CdAs2 [I4122], -3% biaxial strain in the (001) plane by DFT-PBEsol (remark: without LO-TO splitting) -> highest optical phonon frequency at Γ 256 cm⁻¹
Ga4Al2As5Sb [P3m1, trigonal] by DFT (r2SCAN) -> lattice parameter a 4.055 Å, lattice parameter c 20.10 Å, density ρ 4.811 g/cm3, average nearest-neighbor distance 2.476 Å
MgCdZnS3 [P3m1, trigonal], -1.2% isotropic strain within the (0001) plane by DFT (LDA) -> computed band gap E_g 1.50 eV
MgSn5 [P-62m, hexagonal], [0001] axis strained uniaxially by +2.25% by PET-MAD-S 1.6 (machine-learned potential) -> lowest zone-center optical phonon frequency (negative if imaginary) -35.01 cm⁻¹
TlAuI2 [C2/m, monoclinic] by DFT (r2SCAN) -> lattice parameter a 9.425 Å, b-axis length 6.190 Å, lattice parameter c 6.379 Å, density ρ 6.443 g/cm3, average nearest-neighbor distance 2.730 Å, lattice angle β of the conventional cell 114.9 °
A15 Cr3Pt [Pm-3n, cubic], at 6 gigapascals by r²SCAN+SOC -> electronic DOS in a window of about ±0.2 eV centered on the Fermi energy 1.385 states/eV per atom
Ga2Al5P4Bi3 [R3m, rhombohedral] by DFT (r2SCAN) -> volume 25.0 Å^3/atom
Ca2Pd2Ru2SiGe3 [C2, monoclinic] by DFT-PBEsol -> K_0 117 GPa
calcium thioaluminate [R-3m, rhombohedral] by PBEsol+D3(BJ) -> lowest zone-center optical phonon frequency (negative if imaginary) 54.41 cm⁻¹
B2PAs [Pmc21, orthorhombic] by GFN1-xTB (tight binding) (remark: without LO-TO splitting) -> highest optical phonon frequency at Γ 752 cm⁻¹
Eu2Cu2In [Immm, orthorhombic] by DFT (r2SCAN) -> ΔE_f -0.32 eV atom⁻¹
HfZrMoCu [F-43m, cubic] by PET-OMat-S (machine-learned potential) -> volume 17.8 Å^3/atom
Hf4CN3 [Pm-3m] by DFT (LDA) -> ΔE_f -1.94 eV atom⁻¹
In2Pb [C2/m, monoclinic] by DFT (r2SCAN) -> volume 28.1 Å^3/atom
K3InP2 [Ibam] by hybrid DFT (HSE06) -> computed minimum direct band gap 1.564 eV
Y4In2O9 [Cm, monoclinic] by DFT (r2SCAN) -> mean clamped-ion dielectric constant 4.324, directionally averaged long-wavelength refractive index 2.079